DFT results

vdW-DF-cx gives Sr2Pt3AuSi4 in P-4m2 a mean density of states in a window of roughly ±0.4 eV centred on EF of 0.424 states/eV per atom.
DFT-PBEsol predicts that Ti3NiS6 in P-31c has a mean density of states in a window of roughly ±0.4 eV centred on EF of 0.433 states/eV per atom.